When an O atom (bonded to 1 In, 1 Ga and 1 Zn; 3.53 Å from the defect) at interstitial H (charge +1; as a hydroxyl; nearest metals In at 2.5 Å, Zn at 2.5 Å, Zn at 2.5 Å, Ga at 2.7 Å and Ga at 3.0 Å) in a-InGaZnO (In:Ga:Zn = 3:1:2) is calculated with DFT-r2SCAN (remark: such values missed their lab check; a learned potential made the glass), the ¹⁷O quadrupolar coupling constant C_Q is 4.36 MHz and the η (EFG) is 0.65.
When the entrance-channel complex for gas-phase formation of Mo(SiClF$_{2}$)Cl$_{4}$ from MoCl$_{5}$ and SiF$_{2}$ by insertion (doublet state) is calculated with PW6B95-D3(BJ)//ωB97X-D3(BJ) (remark: not checked against measurements), the enthalpy relative to the separated reactants at 298 K is -31.2 kJ mol⁻¹.
We ran DFT-r2SCAN on a Ga atom (neighbours O at 1.86, 1.87 and 1.87 Å; nearest metal In at 3.04 Å; 1.59 Å from the defect) with the most spin in its sphere at an O vacancy (charge +1; the missing O was bonded to 2 Ga and 1 Zn; nearest metals Ga at 1.6 Å, Zn at 2.2 Å, Ga at 2.7 Å, Zn at 2.9 Å and Ga at 3.4 Å) in a-InGaZnO (In:Ga:Zn = 2:1:2) (remark: not checked against measurements; a learned potential made the glass; this method's Ga and In couplings were 30 to 70% too small in two measured radicals; the isotropic part lacks core polarization; this form is never the stable one in HSE06) and found that its isotropic average Tr(A)/3 of the ⁶⁹Ga hyperfine tensor is 2319 MHz, its smallest-magnitude principal value of the ⁶⁹Ga hyperfine tensor is 2246 MHz, its principal ⁶⁹Ga hyperfine coupling constant of intermediate magnitude is 2247 MHz and its largest-magnitude principal value of the ⁶⁹Ga hyperfine tensor is 2466 MHz.
When atomic H on the Co/Si-terminated CoSi2(110) surface (1.2 H atoms/nm², most stable site) is calculated with r2SCAN+rVV10 on rescaled rev-vdW-DF2 geometries (remark: the same calculation in rev-vdW-DF2 missed its lab check on pure metals), the ΔE_H = E(H*) − E(*) − ½ E(H$_{2}$, gas) is -0.36 eV.
We ran rev-vdW-DF2 on the decomposition of adsorbed TaI$_{3}$ to adsorbed TaI$_{2}$ and adsorbed I on the nitrogen-terminated (10-11) face of ε-TaN and found that its stretched Ta-I bond length in the TS geometry (bond breaking) is 3.30 angstrom, its magnitude of the imaginary vibrational wavenumber at the saddle point, slab kept rigid is 35 cm-1, its net QTAIM charge on the adsorbate in the transition state is -0.16 e and its ΔE$_{ZPE}$‡ for the forward reaction is 0.00 eV.
When Al on Sn's site in rutile SnO2 in P42/mnm (in its lowest form at each charge) is calculated with DFT-HSE06 (remark: not checked against measurements), the change in defect formation energy at -1.5% volumetric strain under hydrostatic deformation, charge state -1, Fermi level at the VBM is -148 meV, the change in defect formation energy at +1.5% volumetric strain under hydrostatic deformation, charge state -1, Fermi level at the VBM is 136 meV, the change in defect formation energy at -2% biaxial strain in the (001) plane for charge state -1, with the Fermi level at the VBM is -181 meV, the change in defect formation energy at +2% biaxial strain in the (001) plane for charge state -1, with the Fermi level at the VBM is 125 meV, the formation enthalpy change of the defect in charge state -1 with uniaxial loading along [100] to -1% strain, preferred orientation, Fermi energy at the valence-band edge is -13 meV and the formation enthalpy change of the defect in charge state -1 with uniaxial loading along [100] to +1% strain, preferred orientation, Fermi energy at the valence-band edge is 19 meV.
We ran HSE06 on r2SCAN geometries on an O atom (bonded to 1 In, 1 Ga and 2 Zn at 1.86 to 2.21 Å) in a-InGaZnO (In:Ga:Zn = 1:1:2) (sample 6, generated by quenching, no defect introduced) (remark: such values missed their lab check; a learned potential made the glass) and found that its ¹⁷O quadrupolar coupling constant C_Q is 3.62 MHz.
When the gas-phase dissociation TaCl2(OEt)⁻ → TaCl2⁻ + OEt is calculated with ωB97M-V//ωB97X-D3(BJ) (remark: not checked against measurements; a ground state's spin is unsure; a structure keeps a stray imaginary mode), the dissociation energy at 0 K is 4.18 eV.
We ran rev-vdW-DF2 on SiH$_{2}$Cl adsorbed on the F-precovered (14.5 nm⁻²), Si-terminated (112) surface of tetragonal MoSi$_{2}$ (simulation cell of 1.24 nm² in the surface plane) (remark: the surface itself rearranges; the layer rearranges into a higher form than its reference, and a lower one may exist; the layer has a lower arrangement that the search missed; may include a further rebuilding of the surface) and found that its Bader net charge Q$_{ads}$ is 0.23 e, its Δφ on adsorption is -0.56 eV and its highest adsorbate normal-mode frequency (harmonic approximation) is 2220 cm-1.
When gaseous Zn(dmae)2 (name: bis(2-dimethylaminoethoxo)zinc) is calculated with PBE0-D3(BJ)//ωB97X-D3(BJ) (remark: not checked against measurements; the ion is at best metastable; a dipole-bound anion wouldn't show in this basis), the AEA is -0.44 eV.
We ran DFT-PBEsol on a 3-atom Ta cluster on graphene (lowest form found, unreacted with the surface) (remark: the same calculation in r2SCAN+rVV10 missed its lab check) and found that its E$_{b}$/n relative to isolated adatoms (positive = attractive) is 2.88 eV, its adatom detachment energy (one atom, final state an isolated adatom) is 4.96 eV, its excess energy per atom relative to the bulk metal is 3.86 eV and its binding energy per atom relative to free atoms (positive = bound) is 5.07 eV.
When Ir on Mo's site at the 1/2⟨111⟩ screw dislocation in Mo in Im-3m (Burgers vector 1/2⟨111⟩, line along ⟨111⟩, one defect per 8.1 Å of line) is calculated with RPBE on PBEsol geometries (remark: the same calculation in r2SCAN missed its lab check in other metals), the E$_{b}$ to the dislocation, positive if attractive is 0.78 eV.
When P42/nmc-phase HfO$_{2}$ with 12.5% Si on the cation sublattice, dopants filling neighbouring cation planes one by one, the planes normal to the b axis of the polar phase (no external stress, supercell composition Hf$_{28}$Si$_{4}$O$_{64}$) is calculated with DFT (LDA) (remark: not checked against measurements), the theoretical band gap (counting any defect levels) is 4.1 eV.
When ion-pair production in the gas phase (e + C$_{2}$H$_{5}$ → CH$_{3}$⁺ + CH$_{2}$⁻ + e) (parent molecule: ethyl radical) is calculated with ωB97M-V//ωB97X-D3(BJ) (remark: not checked against measurements), the thermochemical threshold E$_{th}$(0 K) is 13.36 eV.
When a Ga atom (bonded to 4 O; to 5 O without the defect; 2.08 Å from the defect) at an O vacancy holding one H (charge -1; as H on metal; the missing O was bonded to 3 Ga; nearest metals Ga at 1.6 Å, In at 1.8 Å, Ga at 2.1 Å, Ga at 3.1 Å and Ga at 3.4 Å) in amorphous In-Ga oxide (In:Ga = 1:5) is calculated with HSE06 on r2SCAN geometries (remark: such values missed their lab check; a learned potential made the glass; metals trap two of the electrons, and in HSE06 such forms are almost never as stable as charge +1), the ⁷¹Ga quadrupolar coupling constant C_Q is -14.6 MHz.
We ran DFT-r2SCAN on a Ga atom (bonded to 4 O; 3.67 Å from the defect) at an O vacancy (charge +2; the missing O was bonded to 2 In, 1 Ga and 1 Zn; nearest metals Zn at 1.9 Å, Ga at 2.0 Å, In at 2.3 Å, In at 3.1 Å and In at 3.6 Å) in InGaZnO$_{4}$ in a low-density amorphous state at 5.24 g/cm³ (remark: such values missed their lab check; a learned potential made the glass; includes a lasting rearrangement of the glass) and found that its ⁷¹Ga quadrupolar coupling constant C_Q is 18.9 MHz and its η (EFG) is 0.38.